Cs2BaSi4 (space group P213), no spin by r2SCAN => ΔE_f -0.26 eV atom⁻¹
V3C2 (space group Cmcm) by r2SCAN => ΔE_f -0.59 eV atom⁻¹
SrBiNbO5 (space group P4/mmm) by r2SCAN => ΔE_f -2.46 eV atom⁻¹
TcClF3 (space group P21/c) by r2SCAN+rVV10 => ΔE_f -2.02 eV atom⁻¹
KGeH3 (germylpotassium) (space group Pnma) by r2SCANh => ΔE_f -0.18 eV atom⁻¹
In2RuMoSe6 (space group P1) by r2SCAN+rVV10 => ΔE_f -0.59 eV atom⁻¹
Mn4IrAl (space group Amm2) by r2SCAN => ΔE_f -0.35 eV atom⁻¹
LaSc3InN5 (space group P1) by r2SCAN => ΔE_f -1.54 eV atom⁻¹
Y3Rh2Sb3 (space group Cmcm) by r2SCAN => ΔE_f -1.08 eV atom⁻¹
Cu3SF (space group P31c) by r2SCAN+rVV10 => ΔE_f -0.62 eV atom⁻¹
AgFe2SnC2O4F12 (space group C2/m) by r2SCAN+rVV10 => ΔE_f -2.10 eV atom⁻¹
FeO3 (space group Pm-3m) by r2SCAN => ΔE_f -0.51 eV atom⁻¹
VN (vanadium(III) nitride) (space group P-62m) by r2SCAN => ΔE_f -1.19 eV atom⁻¹; vs measured: VN (cubic, Fm-3m): formation enthalpy -217.1 kJ/mol, or -1.125 eV/atom (298 K)
ScRu2Ge2 (space group I4/mmm) by r2SCAN => ΔE_f -0.54 eV atom⁻¹
La4Ti5TcO18 (space group P-3) by HSE06 => ΔE_f -3.21 eV atom⁻¹
HoNiPb5 (space group Cmcm) by r2SCAN => ΔE_f -0.14 eV atom⁻¹
FeAgAl2 (space group P4/nmm) by r2SCAN => ΔE_f -0.19 eV atom⁻¹
CoNi2Ge2 (space group P212121) by r2SCAN => ΔE_f -0.18 eV atom⁻¹
SrY2BiSe6 (space group P63/mcm) by r2SCAN => ΔE_f -1.58 eV atom⁻¹
Ti2TaS5 (space group P-3m1) by r2SCAN+rVV10 => ΔE_f -1.51 eV atom⁻¹
InAlSe2S (space group P3m1) by r2SCAN+rVV10 => ΔE_f -0.85 eV atom⁻¹
PbYbSnTe3 (space group P3m1) by r2SCAN+rVV10 => ΔE_f -0.84 eV atom⁻¹
RhSbTeO6 (space group P-1) by r2SCAN+rVV10 => ΔE_f -1.26 eV atom⁻¹
SbSe3 (space group P-1) by r2SCAN+rVV10 => ΔE_f -0.16 eV atom⁻¹
BeSiN2 (beryllium silicon nitride) (space group R32) by HSE06 => ΔE_f -1.17 eV atom⁻¹
SrZrO3 (strontium zirconium trioxide) (space group C2221) by r2SCAN => ΔE_f -3.43 eV atom⁻¹; vs measured: SrZrO3 (Pnma): formation enthalpy -422.6 kcal/mol (298 K)
CuMnOSe (space group Pmmn) by r2SCAN => ΔE_f -1.05 eV atom⁻¹
ZrC2N4 (space group P21/c) by r2SCAN+rVV10 => ΔE_f -0.66 eV atom⁻¹
GeSbBr8 (space group P-1) by r2SCAN+rVV10 => ΔE_f -0.59 eV atom⁻¹
Ta2CN (space group I41/amd) by r2SCAN => ΔE_f -0.86 eV atom⁻¹
CaSiAs2S6 (space group Cm) by r2SCAN => ΔE_f -0.72 eV atom⁻¹
Ti2TaN2 (space group Cmc21) by r2SCAN => ΔE_f -1.54 eV atom⁻¹